With r²SCAN molecular dynamics, we obtain for one impact of a neutral 25 eV Ar atom on bare monoclinic HfO2(-111) (incident at 30° from the normal, on a line that passes 1.97 Å from O 1.0 Å below the top and 0.48 Å from Hf 1.5 Å below the top, slab at 0 K, depths below the host's highest atom, negative above it) (remark: one trajectory, not a mean) a kinetic energy of the slab (at 134.3 fs) of 3.97 eV and a kinetic energy of the slab (at 218.3 fs) of 5.37 eV.
With r²SCAN+rVV10, we obtain for a P_i center in ordered AlSb0.5As0.5 [P-4m2] (ordered alloy) a distance from the P atom to its nearest neighbour, Al (charge +1) of 2.26 Å, a distance from the P atom to its nearest neighbour, As (charge 0) of 2.25 Å and a distance from the P atom to its nearest neighbour, Al (charge -1) of 2.29 Å.